Simulation summary

gas-phase dissociative ionization e⁻ + TiCl(NMe2) → Ti(NMe2)⁺ + Cl + 2 e⁻ | PBE0-D3(BJ)//ωB97X-D3(BJ) (remark: not checked against measurements) | thermochemical threshold E$_{th}$(0 K): 10.97 eV
the gas-phase dissociative ionization e⁻ + C2F3Cl → CFCl⁺ + CF2 + 2 e⁻, parent molecule: chlorotrifluoroethylene | CCSD(T)//ωB97X-D3(BJ) | thermochemical threshold E$_{th}$(0 K): 13.60 eV
reaction NI$_3$(g) + e⁻ → NI$_2$⁺(g) + I(g) + 2e⁻ | ωB97M-V//ωB97X-D3(BJ) (remark: not checked against measurements; a ground state's spin is unsure) | thermochemical threshold E$_{th}$(0 K): 9.88 eV
the gas-phase dissociative ionization e⁻ + Ta(OH) → Ta + OH⁺ + 2 e⁻ | r²SCAN-D4//ωB97X-D3(BJ) (remark: not checked against measurements; includes a large, rough spin-orbit shift; an atom's spin-orbit lowering may be too small) | thermochemical threshold E$_{th}$(0 K): 17.75 eV
the gas-phase dissociative ionization e⁻ + Zr(NEtMe)2 → Zr(NEtMe) + NEtMe⁺ (rearranged) + 2 e⁻ | ωB97M-V//ωB97X-D3(BJ) (remark: not checked against measurements; a ground state's spin is unsure; spin-contaminated) | thermochemical threshold E$_{th}$(0 K): 8.97 eV
the gas-phase dissociative electron attachment e⁻ + Ru(allyl) → Ru⁻ + allyl | ωB97M-V//ωB97X-D3(BJ) (remark: not checked against measurements; an atom's spin-orbit lowering may be too small) | thermochemical threshold E$_{th}$(0 K): 1.83 eV
the gas-phase dissociative ionization e⁻ + SiO(OH) → SiO⁺ + OH + 2 e⁻ | r²SCAN-D4//ωB97X-D3(BJ) (remark: not checked against measurements) | thermochemical threshold E$_{th}$(0 K): 14.17 eV
electron-induced heterolytic cleavage InHI$_2$ → InHI⁺ + I⁻ in the gas phase | B2GP-PLYP-D3(BJ)//ωB97X-D3(BJ) (remark: not checked against measurements) | thermochemical threshold E$_{th}$(0 K): 6.93 eV